* LiGd₄AuO₈ (Cmmm): DFT (r2SCAN) O 2p orbital occupancy per atom 4.9, oxygen 2p band centre (filled states only, valence band top at zero) -2.00 eV
* GaGe₂Bi (I-42d): r2SCAN+rVV10 (remark: metallic, and in good metals electrons carry most of the heat) B/G ratio 1.77, P-wave velocity VP 3.86 km s⁻¹, vt 2.19 km s⁻¹, average speed of sound 2.43 km s⁻¹, Debye temperature 241 K, κph,min 0.51 W m⁻¹ K⁻¹
* Nb₂Rh₉Ga (P4/mmm): DFT (r2SCAN) product of resistivity and electron mean free path along the least favourable axis 13.3 ×10⁻¹⁶ Ω m²
* LaYO₂Br₂ (P4mm): hybrid DFT (HSE06) computed band gap 5.35 eV